DFT results

PbC₁₀N₂H₈Br₂ [C2/m] by HSE06 hybrid DFT -> electronic dielectric constant 3.36, index of refraction 1.83, birefringence 0.224, normal-incidence reflectance below the band gap 0.086, electronic polarisability 32.3 Å³ per formula unit
BaW₂TeO₉ [P2₁] by r2SCAN meta-GGA -> maximum squared thickness-shear coupling factor 5.3 %, maximum clamped-film piezoelectric constant e_31,f 0.59 C/m2, maximum piezoelectric energy-harvesting figure of merit (FOM) 1.6 GPa
KBiW₂O₈ [C2/c] by r2SCAN meta-GGA -> rms vibrational amplitude of K in the a direction at 298 K 0.149 angstrom, rms vibrational amplitude of K in the b direction at 298 K 0.138 angstrom, root mean square atomic displacement (K, ∥ c, 298 K) 0.142 angstrom, rms vibrational amplitude of Bi in the a direction at 298 K 0.099 angstrom, rms vibrational amplitude of Bi in the b direction at 298 K 0.081 angstrom, root mean square atomic displacement (Bi, ∥ c, 298 K) 0.086 angstrom
ReCl₃ [R3̄m] by r2SCAN+rVV10 -> Δa/a_0 in percent at a ΔV/V_0 of 1% 0.03, percentage lattice strain Δc/c at 1% volume dilatation 0.94